compound & case & theory & Wiberg bond order from Cr to the ligand's phosphoryl O & lowest Wiberg bond order from Cr to water & highest Wiberg bond order from Cr to water \\
\hline
[Cr(C$_{2}$H$_{4}$O$_{7}$P$_{2}$)(H$_{2}$O)$_{4}$]⁻ anion in water & octahedral, quartet, ligand bound by 2 phosphoryl O, protonated at alcohol O; ligand, in any protonation state: 1-hydroxyethane-1,1-diphosphonate & ωB97M-V/SMD//B3LYP-D4 with no outer waters & 0.53 & 0.27 & 0.35 \\